Computed values

monoclinic SnMgBaAs2 (Cc, no. 9), calcium substitutional on barium (Ca_Ba), substituted fraction x = 1/6 | DFT (r2SCAN) | density of states within about 0.4 eV of the Fermi energy 0.118 states/eV per atom
cubic MnCr2Ti (F-43m, no. 216), neutral manganese on the chromium site (Mn_Cr) (next to 4 Cr and 4 Mn), 32-atom supercell | DFT (PBEsol) | density of states within about 0.4 eV of the Fermi energy 0.707 states/eV per atom